DFT results

TiSi$_3$O$_8$ [P3m1], +2.4% [1$\bar{1}$00] uniaxial strain by DFT (PBEsol) => mean transverse strain -0.838 %
ScInN2 [R-3m], +3% uniaxial strain along [0001] by DFT (PBE) => mean transverse strain -0.519 %
Co$_3$Ge$_2$Se$_2$ [R$\bar{3}$m], -2.4% [0001] uniaxial strain by DFT (PBEsol) => mean transverse strain 0.704 %
AlBiFe2O6 [R3, rhombohedral], -0.75% uniaxial strain along [0001] by DFT (PBEsol) => mean transverse strain 0.194 %
wurtzite ZnS [P63mc], +2.25% uniaxial strain along [0001] by DFT (PBEsol) => mean transverse strain -0.535 %
SrCaZr$_2$O$_6$ [I$\bar{4}$2m], -1% [001] uniaxial strain by DFT (PBEsol) => mean transverse strain 0.286 %
TiPt2Se6 [P-3m1], -1.2% uniaxial strain along [1-100] by PBE+D3(BJ) => mean transverse strain 0.417 %
KScSTe [R3m], +0.75% uniaxial strain along [11-20] by DFT (PBE) => mean transverse strain -0.184 %
Mn2CuCoGe2 [P-6m2], -0.8% uniaxial strain along [1-100] by DFT (PBE) => mean transverse strain 0.254 %
MgFBr [P6$_3$/mmc], +2.4% [1$\bar{1}$00] uniaxial strain by DFT (r2SCAN) => mean transverse strain -1.123 %
Al$_8$BC$_5$ [R$\bar{3}$m], -1.6% [0001] uniaxial strain by DFT (PBEsol) => mean transverse strain 0.301 %
NbW$_2$CN$_2$ [P$\bar{6}$m2], -2.4% [0001] uniaxial strain by DFT-LDA => mean transverse strain 0.581 %
NaYBi6 [P4/mmm], +1.5% uniaxial strain along [001] by DFT (PBEsol) => mean transverse strain -0.638 %
Ga4TeSe2S [R3m], -2.25% uniaxial strain along [11-20] by PBE+D3(BJ) => mean transverse strain 0.525 %
SnSSe [P3m1], +2.4% [1$\bar{1}$00] uniaxial strain by PBE+D3(BJ) => mean transverse strain -0.752 %
Ni$_3$CuAl$_4$ [P4/mmm], +1.5% [001] uniaxial strain by DFT (PBEsol) => mean transverse strain -0.517 %
Sc$_2$O$_3$ [R3m], +1% [1$\bar{1}$00] uniaxial strain by DFT (PBEsol) => mean transverse strain -0.396 %
BaSrTi$_2$O$_6$ [P4/mmm], -1.6% [110] uniaxial strain by DFT (PBEsol) => mean transverse strain 0.393 %
Ba$_2$SrTi$_3$O$_9$ [P3m1], -1% [1$\bar{1}$00] uniaxial strain by DFT (PBE) => mean transverse strain 0.363 %
Fe [I4/mmm], +2.4% uniaxial strain along [001] by DFT (PBE) => mean transverse strain -0.383 %
LaScNb2O8 [I-4], -3% uniaxial strain along [001] by DFT (PBEsol) => mean transverse strain 0.717 %
WMoN2 [P-3m1], +1% uniaxial strain along [0001] by DFT (PBEsol) => mean transverse strain -0.280 %
Ba3SrZr2Nb2O12 [I4mm], +0.5% uniaxial strain along [001] by DFT (PBEsol) => mean transverse strain -0.101 %
LaYAl2O6 [R32], -2.4% uniaxial strain along [0001] by DFT (PBE) => mean transverse strain 0.444 %
HfZr3O8 [I-42m], +0.5% uniaxial strain along [110] by DFT (PBEsol) => mean transverse strain -0.171 %
ZrN [P6$_3$/mmc], +1% [0001] uniaxial strain by DFT (PBEsol) => mean transverse strain -0.216 %
CoZnO$_3$ [R$\bar{3}$], -0.5% [0001] uniaxial strain by DFT (PBEsol) => mean transverse strain 0.138 %
AuCuSn$_2$ [P$\bar{3}$m1], -1.5% [1$\bar{1}$00] uniaxial strain by DFT (PBEsol) => mean transverse strain 0.617 %
Ta2Al3C4 [P63/mmc], -1% uniaxial strain along [1-100] by DFT (r2SCAN) => mean transverse strain 0.276 %
Mo$_2$NbN$_3$ [P$\bar{6}$], -1.5% [0001] uniaxial strain by DFT (r2SCAN) => mean transverse strain 0.433 %
LiSbTi2S6 [R3], +1.5% uniaxial strain along [0001] by DFT (PBE) => mean transverse strain -0.438 %
L10 NiFe [P4/mmm], +0.75% [001] uniaxial strain by DFT (PBE) => mean transverse strain -0.230 %